First-principles data

Compound, Case, Functional, Remark, Result
an adatom of Al on free-standing monolayer 2H-MoTe2, -, HSE06, "such sites, shapes and spins missed their lab check", "net spin moment (charge +1) 0.0 μB; distance from the Al atom to its nearest neighbour, Te (charge +1) 2.94 Å; height of the Al atom above the sheet's outer atomic plane (charge +1) 2.06 Å; Bader charge of the Al atom (charge +1) 0.75 e; distance from the Al atom to its nearest neighbour, Te (charge 0) 2.86 Å; height of the Al atom above the sheet's outer atomic plane (charge 0) 1.95 Å"
O vacancy near the interface of orthorhombic Hf0.5Zr0.5O2(100) on amorphous SiO2, "0.3 Å into the orthorhombic Hf0.5Zr0.5O2 from interface 2, at a site bonded to 1 Hf + 1 Si + 1 Zr", HSE06, one site in one model, "net spin moment (charge state 0) 0.00 μB; shortest distance across the vacancy, Si-Hf (charge state 0) 2.99 Å"